## SrMg(CO3)2 (R32)
r2SCAN meta-GGA results
average volume per atom: 11.6 Å³ per atom

## Li₂MgO₄Ti (Pna2₁)
r2SCAN meta-GGA results
average volume per atom: 11.1 Å³ per atom

## Li₂MnSn (Fm3̄m)
GGA-PBE results
D_calc: 4.69 g/cm^3
decomposition energy ΔEd (compound minus competing phases): 253 meV atom⁻¹
E_coh per atom: 2.61 eV atom⁻¹
total density of states (TDOS) at EF: 0.30 per eV per atom

## Cl₄Sc₂Zr (P2₁/m), start: r²SCAN
G₀W₀@r2SCAN results
minimum over k of Ec(k) − Ev(k) in r2SCAN-based G0W0: 0.92 eV
Eg,dir − Eg (G0W0 on r2SCAN): 0.08 eV

## Cs₂NiSb₂ (Ibam)
r2SCAN meta-GGA results
calculated band gap: 0.00 eV

## LiGdSn2 (Cmcm)
GGA-PBE results
magnetization M: 0.00 Bohr magnetons per atom

## AlCuSe₄Si (I4̄)
HSE06 hybrid DFT results
calculated band gap: 3.02 eV

## Ba₂BiNdO₆ (C2/m)
GGA-PBE results
average volume per atom: 17.1 Å³ per atom

## FeOsO4 (P2/c)
r2SCAN meta-GGA results
stabilisation of the most favourable collinear or non-collinear magnetic structure with respect to FM: 0.0 meV per magnetic atom

## Na₃S₃Sb (R3c)
GGA-PBE results
calculated band gap: 2.47 eV

## CrF₂O (Cc)
r2SCAN+rVV10 results
remark: the magnetic order is undecided
max. atomic moment: 1.73 μ_B
saturation magnetic polarisation Js: 0.00 T
energy advantage of parallel spin alignment over the best alternative arrangement: -1 meV per magnetic atom

## AlNaS₂ (Pna2₁)
HSE06 hybrid DFT results
calculated lowest direct bandgap: 4.93 eV
D_calc: 2.05 g/cm^3
decomposition energy ΔEd (compound minus competing phases): 6 meV atom⁻¹

## B₄O₅S (C2)
GGA-PBE results
average volume per atom: 30.5 Å³ per atom

## C15 LuNi₂
r2SCAN meta-GGA results
elastic shear modulus: 59 GPa
modulus of elasticity: 155 GPa

## Al₂BH₁₂Li₃ (Pnma)
r2SCAN meta-GGA results
average volume per atom: 12.8 Å³ per atom

## MnOPTh (P4/nmm)
r2SCAN+rVV10 results
D_calc: 8.59 g/cm^3
decomposition energy ΔEd (compound minus competing phases): -3 meV atom⁻¹
E_coh per atom: 6.30 eV atom⁻¹
total density of states (TDOS) at EF: 0.35 per eV per atom